DFT results

compound; system; functional; remark; core-level Cl 2p3/2 binding-energy shift (relative to Cl bonded to Si in gaseous SiMeCl3, after adding the adsorbate-free surface's work function) [eV]
clean RuAl(110) slab; "Cl atom (bonded to Al and 2 Ru of the surface; one of 3 alike) of reacted SiMeCl3 (split into CH3Si (on Al and Ru) and 3 × Cl (on Al and Ru)), at a coverage of 1.00/nm²"; RPBE ΔSCF on r2SCAN+rVV10 geometries; "not checked against measurements; other products may be lower"; -2.66